Formula, Case, Theory, Remark, Result
indium substituted for aluminum or gallium at the interface between Al0.5Ga0.5As and the GaAs(001) substrate, 1.56×10¹⁴ cm⁻², r²SCAN, -, "energy difference ΔE (Ga site in the bulk-like region of GaAs minus main interfacial site) 0.05 eV; energy on the Ga site in the eighth atomic layer of GaAs relative to the main interface site 0.05 eV; relative energy for Ga-site substitution in the fourth GaAs atomic layer (main interface site = 0) 0.05 eV; ΔE (substituting for Ga in GaAs atomic layer 2, relative to the main interface site) 0.03 eV; relative energy when substituting for Al in the first Al0.5Ga0.5As atomic layer (main interface site = 0) 0.04 eV; relative energy when substituting for Ga in the first Al0.5Ga0.5As atomic layer (main interface site = 0) 0.00 eV"
"interface between crystalline Ir3Mo and a-HfO2, interfacial oxygen 4.5 nm⁻²", -, r²SCAN, a learned potential made the glass, work function of the separated electrode 5.890 eV; work of adhesion Wad for rigid separation 2.386 J/m^2